According to r2SCAN+rVV10, KTlTe(1 0 1) surface (space group #62) has a specific surface energy of 0.27 J/m^2.

According to DFT-r2SCAN, Mn2FeGa(1 1 2) surface (space group #44) has a specific surface energy of 1.72 J/m^2.